Li2CrF6 (P21/c) / r2SCAN+U / theoretical density 3.25 g cm⁻³ / ΔE vs. competing phases -51 meV per atom
tetragonal Ag2ZnSiSe4 (I-4, no. 82) / r²SCAN / theoretical density 5.38 g cm⁻³ / ΔE vs. competing phases 5 meV per atom / cohesive energy (E_coh) 3.22 eV atom⁻¹
Mg16Al13 (I-43m) / r²SCAN / theoretical density 2.17 g cm⁻³ / ΔE vs. competing phases 21 meV per atom / cohesive energy (E_coh) 2.56 eV atom⁻¹ / DOS at the Fermi level 0.32 per eV per atom
cubic ordered GaSb0.25As0.75 (P-43m, no. 215) / r²SCAN / theoretical density 5.36 g cm⁻³ / ΔE vs. competing phases 28 meV per atom / cohesive energy (E_coh) 3.18 eV atom⁻¹
orthorhombic niobium aluminum carbide (Nb4AlC2) (Cmcm, no. 63) / r²SCAN / theoretical density 7.14 g cm⁻³ / ΔE vs. competing phases 46 meV per atom / cohesive energy (E_coh) 6.91 eV atom⁻¹ / DOS at the Fermi level 0.41 per eV per atom
Ti2NbAl5 (I4/mmm) / r²SCAN / theoretical density 4.23 g cm⁻³ / ΔE vs. competing phases 29 meV per atom / cohesive energy (E_coh) 4.65 eV atom⁻¹ / DOS at the Fermi level 0.61 per eV per atom
C15 ZrFe2 / r²SCAN / theoretical density 7.53 g cm⁻³ / cohesive energy (E_coh) 5.21 eV atom⁻¹ / DOS at the Fermi level 0.603 per eV per atom [lab value: density 7.69 g/cm³]
cubic Laves phase YCo2 (Fd-3m) / r²SCAN / theoretical density 7.44 g cm⁻³ / ΔE vs. competing phases 51 meV per atom / cohesive energy (E_coh) 4.61 eV atom⁻¹ / DOS at the Fermi level 1.05 per eV per atom
cubic copper manganese sulfide (CuMn5S8) (F-43m, no. 216) / r²SCAN / theoretical density 3.92 g cm⁻³ / ΔE vs. competing phases 19 meV per atom / cohesive energy (E_coh) 3.98 eV atom⁻¹ / DOS at the Fermi level 0.42 per eV per atom
tetragonal Cu3AsO4 (I-42m, no. 121) / r²SCAN / theoretical density 5.72 g cm⁻³ / ΔE vs. competing phases 158 meV per atom / cohesive energy (E_coh) 3.94 eV atom⁻¹
tetragonal CdZnSi2As4 (I-4, no. 82) / r²SCAN / theoretical density 4.89 g cm⁻³ / ΔE vs. competing phases 11 meV per atom / cohesive energy (E_coh) 3.14 eV atom⁻¹
tetragonal CaNi2GeAs (I4mm, no. 107) / r²SCAN / theoretical density 6.22 g cm⁻³ / ΔE vs. competing phases 14 meV per atom / cohesive energy (E_coh) 4.29 eV atom⁻¹ / DOS at the Fermi level 0.60 per eV per atom
monoclinic zinc ruthenium oxide (ZnRuO4) (P2/c, no. 13) / r²SCAN / theoretical density 6.01 g cm⁻³ / ΔE vs. competing phases 45 meV per atom / cohesive energy (E_coh) 4.31 eV atom⁻¹
hexagonal RuOs intermetallic (P-6m2, no. 187) / r²SCAN / theoretical density 17.59 g cm⁻³ / ΔE vs. competing phases 3 meV per atom / cohesive energy (E_coh) 7.22 eV atom⁻¹ / DOS at the Fermi level 0.67 per eV per atom
monoclinic lanthanum manganese ruthenium sulfide (La3MnRuS7) (P2_1, no. 4) / r²SCAN / theoretical density 4.88 g cm⁻³ / ΔE vs. competing phases 163 meV per atom / cohesive energy (E_coh) 5.23 eV atom⁻¹
tetragonal CaNi2GeSb (I4mm, no. 107) / r²SCAN / theoretical density 6.41 g cm⁻³ / ΔE vs. competing phases 60 meV per atom / cohesive energy (E_coh) 4.10 eV atom⁻¹ / DOS at the Fermi level 0.59 per eV per atom
cubic Sb4SiS8 (F-43m, no. 216) / r2SCAN+rVV10 / theoretical density 3.88 g cm⁻³ / ΔE vs. competing phases 54 meV per atom / cohesive energy (E_coh) 3.49 eV atom⁻¹
perovskite potassium trifluoromagnesate (Pm-3m, no. 221) / r²SCAN / theoretical density 3.17 g cm⁻³ / ΔE vs. competing phases -24 meV per atom / cohesive energy (E_coh) 4.62 eV atom⁻¹ [lab value: density 3.15 g/cm³ (perovskite)]
Cs2VF5 (Pnma) / r2SCAN+U / theoretical density 4.57 g cm⁻³ / ΔE vs. competing phases 6 meV per atom
CaC2 (I4/mmm) / r²SCAN / theoretical density 2.23 g cm⁻³ / ΔE vs. competing phases 94 meV per atom / cohesive energy (E_coh) 5.91 eV atom⁻¹ [lab value: density 2.22 g/cm³ (specific gravity)]
orthorhombic CaMgAg intermetallic (Pnma, no. 62) / r²SCAN / theoretical density 3.84 g cm⁻³ / cohesive energy (E_coh) 2.49 eV atom⁻¹ / DOS at the Fermi level 0.492 per eV per atom
rhombohedral Fe3Ga2 intermetallic (R-3m, no. 166) / r²SCAN / theoretical density 7.44 g cm⁻³ / ΔE vs. competing phases 64 meV per atom / cohesive energy (E_coh) 3.99 eV atom⁻¹ / DOS at the Fermi level 0.48 per eV per atom
Cd5TeSe4 (I-4) / r2SCAN+rVV10 / theoretical density 5.65 g cm⁻³ / ΔE vs. competing phases 5 meV per atom / cohesive energy (E_coh) 2.68 eV atom⁻¹
rhombohedral thallium barium oxide (Tl2BaO2) (R-3m, no. 166) / r²SCAN / theoretical density 8.32 g cm⁻³ / ΔE vs. competing phases 17 meV per atom / cohesive energy (E_coh) 3.89 eV atom⁻¹
tetragonal yttrium zirconium oxide (Y2Zr8O19) (P-4m2, no. 115) / r²SCAN / theoretical density 5.89 g cm⁻³ / ΔE vs. competing phases 103 meV per atom / cohesive energy (E_coh) 7.38 eV atom⁻¹
tetragonal GdCr2Ge2C (P4/mmm, no. 123) / r²SCAN / theoretical density 7.78 g cm⁻³ / ΔE vs. competing phases 47 meV per atom / cohesive energy (E_coh) 4.77 eV atom⁻¹ / DOS at the Fermi level 0.40 per eV per atom
orthorhombic calcium yttrium oxide (CaY2O4) (Pnma, no. 62) / r²SCAN / theoretical density 4.85 g cm⁻³ / ΔE vs. competing phases 61 meV per atom / cohesive energy (E_coh) 6.71 eV atom⁻¹
monoclinic ordered In0.5Ga1.5O3 (Cm, no. 8) / r2SCAN+rVV10 / theoretical density 6.11 g cm⁻³ / ΔE vs. competing phases 102 meV per atom / cohesive energy (E_coh) 4.87 eV atom⁻¹
tetragonal strontium copper arsenide (SrCu6As4) (I4/mmm, no. 139) / r²SCAN / theoretical density 6.94 g cm⁻³ / ΔE vs. competing phases 21 meV per atom / cohesive energy (E_coh) 3.59 eV atom⁻¹ / DOS at the Fermi level 0.32 per eV per atom
monoclinic Ba2HgTeO6 (C2/m, no. 12) / r²SCAN / theoretical density 7.57 g cm⁻³ / ΔE vs. competing phases -11 meV per atom / cohesive energy (E_coh) 4.32 eV atom⁻¹
Ruddlesden-Popper Sr2TiO4 (I4/mmm) / r²SCAN / theoretical density 5.01 g cm⁻³ / ΔE vs. competing phases -11 meV per atom / cohesive energy (E_coh) 6.15 eV atom⁻¹ [lab value: density 4.7 g/cm³]
orthorhombic Mg3SiO4F2 (Pnma, no. 62) / r²SCAN / theoretical density 3.21 g cm⁻³ / ΔE vs. competing phases -5 meV per atom / cohesive energy (E_coh) 5.61 eV atom⁻¹ [lab value: density 3.194 g/cm³ (norbergite, 298 K, X-ray diffraction)]